Ca₂RhAgN in P4/mmm, Cd dopant on a Ca site (Cd(Ca)), 1 of 12 replaced; r2SCAN+D3(BJ)-ATM; N(E) within ~0.4 eV of EF 0.358 states/eV per atom